Calculated properties

[r2SCAN+D3(BJ)-ATM] Sr2Cu2ZnO2S2 (space group I4/mmm), (100) surface, 4.0 Å film: specific surface energy = 1.00 J m⁻²